RhCl(CO)2 adsorbed on Rh(111) with a precoverage of 6.0 CH3 nm⁻², 1.01 nm² surface supercell / rev-vdW-DF2 (remark: the search may have missed a lower arrangement of the layer) / net Bader charge on the adsorbate -0.51 e / work function change on adsorption 0.65 eV / highest harmonic wavenumber of the adsorbate 1987 cm-1
Ti(CH3)Cp adsorbed on Si-terminated C49-TiSi2(021) (axes a < c < b) / rev-vdW-DF2 / net Bader charge on the adsorbate 0.12 e / work function change on adsorption (one adsorbate per 1.36 nm²) -0.70 eV / highest harmonic wavenumber of the adsorbate 3153 cm-1
adsorbed MoCl5 on Si(111):CH3 with every surface Si site bearing one CH3, not dissociated, surface concentration 0.87E14 cm-2 / r²SCAN+rVV10 (remark: the gap nearly closes, so it's sensitive to the cell and method) / net Bader charge on the adsorbate -0.46 e / vacuum level shift on adsorption 1.79 eV / magnitude of the adsorbate's Hirshfeld spin moment 1.50 μB
CH2C(CH2)NH2 adsorbed on Ni-terminated δ-Ni2Si(100) (axes b < a < c) / rev-vdW-DF2 / net Bader charge on the adsorbate -0.17 e / work function change on adsorption (one adsorbate per 1.05 nm²) -1.05 eV / highest harmonic wavenumber of the adsorbate 3439 cm-1
Ta(NMe2)5 adsorbed on amorphous HfO2 with 6.7 OH per nm², not dissociated, surface concentration 0.84E14 cm-2 / r²SCAN+rVV10 (remark: one small patch, and a learned potential made the glass; a bond of the surface opens) / net Bader charge on the adsorbate 0.02 e / vacuum level shift on adsorption -0.46 eV
CH3CHCH3 adspecies on the Si termination of NiSi2(111) / rev-vdW-DF2 / net Bader charge on the adsorbate -0.58 e / work function change on adsorption (one adsorbate per 1.15 nm²) -0.27 eV / highest harmonic wavenumber of the adsorbate 2989 cm-1
P(OEt)3 adsorbed on α-cristobalite SiO2(101) with 4.9 single silanols per nm², not dissociated, surface concentration 0.61E14 cm-2 / r²SCAN+rVV10 / net Bader charge on the adsorbate 0.06 e / vacuum level shift on adsorption -0.69 eV
Al(NMe2)3 adsorbed on bare Ru(0001), not dissociated, surface concentration 0.99E14 cm-2 / r²SCAN+rVV10 / net Bader charge on the adsorbate 0.29 e / work function change on adsorption -1.89 eV
CCC/Ni(111) / rev-vdW-DF2 / net Bader charge on the adsorbate -0.97 e / work function change on adsorption (one adsorbate per 0.85 nm²) 0.06 eV / highest harmonic wavenumber of the adsorbate 1494 cm-1
SiH3 adsorbed on Si-terminated hexagonal MoSi2(10-11) / rev-vdW-DF2 (remark: some starts fell apart, so it may be short-lived) / net Bader charge on the adsorbate -0.15 e / work function change on adsorption (one adsorbate per 1.07 nm²) -0.21 eV / highest harmonic wavenumber of the adsorbate 2131 cm-1
H2S adsorbed on bare Si0.5Ge0.5(100), with buckled dimers (p(2×2)), coverage 0.82 per nm², intact / r²SCAN+rVV10 (remark: one random arrangement of the alloy; at best metastable, as a reacted form is lower in r2SCAN+rVV10) / net Bader charge on the adsorbate -0.01 e / vacuum level shift on adsorption -0.41 eV
Rh(acac)3 adsorbed on hydroxylated α-Al2O3(0001), with 15.3 bridging OH per nm², not dissociated, surface concentration 0.73E14 cm-2 / r²SCAN+rVV10 / net Bader charge on the adsorbate -0.01 e / vacuum level shift on adsorption -0.18 eV